First-principles data

compound & symmetry & case & method & remark & maximum zone-center phonon frequency (no LO-TO splitting) [cm-1] \\
\hline
Ca2ScO3 & Immm, orthorhombic & - & MACE-MPA-0 (machine-learned potential) & without LO-TO splitting & 335 \\
WPtHg & P4/nmm, tetragonal & cell parameters taken from WPtAg & hybrid DFT (HSE06) & without LO-TO splitting & 239 \\
MnGe4S2Se3 & R3m, rhombohedral & - & DFT (PBEsol) & not the ground state; without LO-TO splitting & 246 \\
Ba2Au3Ge & Pmm2, orthorhombic & - & PET-MAD-S 1.6 (machine-learned potential) & without LO-TO splitting & 201 \\
Fr2ScInI6 & Fm-3m & - & PET-MAD-S 1.6 (machine-learned potential) & without LO-TO splitting & 188 \\
ordered Ga0.5Al0.5P0.5Sb0.5 & Pmc21, orthorhombic & cell parameters taken from GaAlAsSb & DFT (PBEsol) & without LO-TO splitting & 395 \\
copper(II) metavanadate & P-1, triclinic & uniaxially strained by -1% along [001] & MACE-MPA-0+D3(BJ) (machine-learned potential) & without LO-TO splitting & 839 \\
BePbSn2Te4 & P2/m, monoclinic & - & PET-OMAD-S (machine-learned potential) & without LO-TO splitting & 177 \\